DFT results

PtIn$_{7}$V$_{7}$O$_{32}$S (P1, No. 1) by r2SCANh -> density 4.91 g/cm3, formation energy ΔE$_{cp}$ relative to the most competing phases 25 meV/atom
PaCsAs$_{2}$ (R$\bar{3}$m, No. 166) by r2SCAN+rVV10 -> density 6.51 g/cm3, formation energy ΔE$_{cp}$ relative to the most competing phases -52 meV/atom, cohesive energy (E$_{coh}$) 4.43 eV per atom
Cu2PdPt2O5 (Cccm) by r2SCAN meta-GGA -> density 9.81 g/cm3, cohesive energy (E$_{coh}$) 4.38 eV per atom
CoAc$_{2}$Si (P$\bar{6}$m2, No. 187) by r2SCAN+rVV10 -> density 7.55 g/cm3, formation energy ΔE$_{cp}$ relative to the most competing phases 74 meV/atom, cohesive energy (E$_{coh}$) 4.71 eV per atom, DOS at E$_{F}$ 0.71 per eV per atom
BiHf$_{6}$Mg$_{29}$N$_{4}$ (P3m1, No. 156), spin polarization neglected by r2SCAN meta-GGA -> density 4.11 g/cm3, cohesive energy (E$_{coh}$) 3.11 eV per atom, DOS at E$_{F}$ 0.369 per eV per atom
AlSc$_{3}$N$_{2}$ (P6$_{3}$/mmc, No. 194) by r2SCAN meta-GGA -> density 3.62 g/cm3, formation energy ΔE$_{cp}$ relative to the most competing phases 59 meV/atom, cohesive energy (E$_{coh}$) 5.78 eV per atom, DOS at E$_{F}$ 0.35 per eV per atom
ZnTl$_{2}$O$_{2}$ (C2/c, No. 15) by r2SCAN meta-GGA -> density 8.31 g/cm3, cohesive energy (E$_{coh}$) 3.19 eV per atom
Ga$_{3}$NiLa (Cmmm, No. 65) by r2SCAN meta-GGA -> density 6.83 g/cm3, formation energy ΔE$_{cp}$ relative to the most competing phases 183 meV/atom, cohesive energy (E$_{coh}$) 3.90 eV per atom, DOS at E$_{F}$ 0.79 per eV per atom
Hf$_{3}$Lu$_{2}$ (Cmcm, No. 63) by r2SCAN meta-GGA -> density 11.94 g/cm3, formation energy ΔE$_{cp}$ relative to the most competing phases 36 meV/atom, cohesive energy (E$_{coh}$) 5.51 eV per atom, DOS at E$_{F}$ 0.94 per eV per atom
HgAuMn (I4mm, No. 107) by r2SCAN meta-GGA -> density 13.77 g/cm3, formation energy ΔE$_{cp}$ relative to the most competing phases 114 meV/atom, cohesive energy (E$_{coh}$) 2.48 eV per atom, DOS at E$_{F}$ 0.24 per eV per atom
Ba3SnS5 (Pnma) by r2SCAN meta-GGA -> density 4.30 g/cm3, formation energy ΔE$_{cp}$ relative to the most competing phases 31 meV/atom, cohesive energy (E$_{coh}$) 4.50 eV per atom
TiNb3S6 (P6322) by r2SCAN+rVV10 -> density 4.79 g/cm3, formation energy ΔE$_{cp}$ relative to the most competing phases -35 meV/atom, cohesive energy (E$_{coh}$) 5.86 eV per atom, DOS at E$_{F}$ 0.04 per eV per atom
GaIn$_{5}$Rh$_{3}$Te (Fmm2, No. 42) by r2SCAN meta-GGA -> density 8.87 g/cm3, formation energy ΔE$_{cp}$ relative to the most competing phases 66 meV/atom, cohesive energy (E$_{coh}$) 3.78 eV per atom, DOS at E$_{F}$ 0.28 per eV per atom
Zr3Cu3Zn14 (Im-3) by r2SCAN meta-GGA -> density 7.51 g/cm3, formation energy ΔE$_{cp}$ relative to the most competing phases 12 meV/atom, cohesive energy (E$_{coh}$) 2.70 eV per atom, DOS at E$_{F}$ 0.25 per eV per atom
Al$_{3}$ZnFe$_{4}$ (I4/mmm, No. 139) by revTPSS -> density 6.53 g/cm3, DOS at E$_{F}$ 0.67 per eV per atom
ReCuO$_{4}$ (Fd$\bar{3}$m, No. 227) by r2SCAN meta-GGA -> density 6.54 g/cm3, cohesive energy (E$_{coh}$) 5.19 eV per atom; vs observed: ReCuO4 (phase not stated): density = 5.7 g/cm³
Sn$_{2}$GeI$_{6}$ (Fdd2, No. 43) by r2SCAN+rVV10 -> density 5.00 g/cm3, cohesive energy (E$_{coh}$) 2.59 eV per atom
VNi$_{7}$La$_{16}$O$_{24}$F$_{16}$ (P$\bar{1}$, No. 2) by r2SCAN+U -> density 6.46 g/cm3
RuMg$_{5}$Te$_{36}$O$_{78}$ (P3, No. 143) by r2SCAN meta-GGA -> density 5.83 g/cm3, formation energy ΔE$_{cp}$ relative to the most competing phases 14 meV/atom, cohesive energy (E$_{coh}$) 3.88 eV per atom
WY$_{2}$C$_{2}$ (C2/c, No. 15) by r2SCAN meta-GGA -> density 7.72 g/cm3, cohesive energy (E$_{coh}$) 6.70 eV per atom, DOS at E$_{F}$ 0.46 per eV per atom
Sc$_{9}$K$_{2}$RbTe$_{12}$ (C2/m, No. 12) by r2SCAN+rVV10 -> density 5.02 g/cm3, formation energy ΔE$_{cp}$ relative to the most competing phases 1 meV/atom, cohesive energy (E$_{coh}$) 4.37 eV per atom, DOS at E$_{F}$ 0.36 per eV per atom
Cs16Ag8Bi7AuCl48 (I4/mmm) by r2SCAN meta-GGA -> density 4.22 g/cm3, formation energy ΔE$_{cp}$ relative to the most competing phases 9 meV/atom, cohesive energy (E$_{coh}$) 2.99 eV per atom, DOS at E$_{F}$ 0.09 per eV per atom
TiRh6Be5 (Cmmm) by r2SCAN meta-GGA -> density 8.72 g/cm3, formation energy ΔE$_{cp}$ relative to the most competing phases 2 meV/atom, cohesive energy (E$_{coh}$) 5.42 eV per atom, DOS at E$_{F}$ 0.32 per eV per atom
Zn$_{2}$SiO$_{4}$-III (Pnma, No. 62) by r2SCAN meta-GGA -> density 4.27 g/cm3, formation energy ΔE$_{cp}$ relative to the most competing phases 14 meV/atom, cohesive energy (E$_{coh}$) 4.96 eV per atom; vs observed: Zn2SiO4 (willemite, R-3): density = 4 g/cm³ (specific gravity of mineral)
Cu$_{2}$Sr$_{4}$NaSi$_{2}$Cl$_{3}$ (R$\bar{3}$m, No. 166) by r2SCAN+rVV10 -> density 3.72 g/cm3, formation energy ΔE$_{cp}$ relative to the most competing phases -45 meV/atom, cohesive energy (E$_{coh}$) 3.92 eV per atom, DOS at E$_{F}$ 0.15 per eV per atom
Ga$_{3}$ZnCdAs$_{3}$Se$_{2}$ (Cm, No. 8) by r2SCAN+rVV10 -> density 5.43 g/cm3, cohesive energy (E$_{coh}$) 3.22 eV per atom
Ga$_{3}$In$_{13}$Sb$_{22}$ (P3m1, No. 156), spin polarization neglected by r2SCAN+rVV10 -> density 5.81 g/cm3, cohesive energy (E$_{coh}$) 2.89 eV per atom, DOS at E$_{F}$ 0.058 per eV per atom
TcSn$_{16}$Zr$_{7}$O$_{47}$F (Cm, No. 8) by PBE0 -> density 6.46 g/cm3, formation energy ΔE$_{cp}$ relative to the most competing phases 122 meV/atom
Sb$_{8}$O$_{11}$ (P3m1, No. 156) by r2SCAN+rVV10 -> density 5.55 g/cm3, formation energy ΔE$_{cp}$ relative to the most competing phases 38 meV/atom, cohesive energy (E$_{coh}$) 4.15 eV per atom
Zn$_{3}$Ta$_{2}$Zr$_{3}$C (P6$_{3}$/mcm, No. 193) by DFT (PBEsol) -> density 9.64 g/cm3, formation energy ΔE$_{cp}$ relative to the most competing phases 94 meV/atom, DOS at E$_{F}$ 0.74 per eV per atom
Mo$_{17}$Hf$_{3}$FeNiS$_{39}$ (P1, No. 1) by r2SCAN meta-GGA -> density 5.10 g/cm3, cohesive energy (E$_{coh}$) 4.89 eV per atom, DOS at E$_{F}$ 0.122 per eV per atom
VZn$_{2}$O$_{4}$F (Pmn2$_{1}$, No. 31) by r2SCAN+rVV10 -> density 3.26 g/cm3, formation energy ΔE$_{cp}$ relative to the most competing phases 165 meV/atom, cohesive energy (E$_{coh}$) 4.68 eV per atom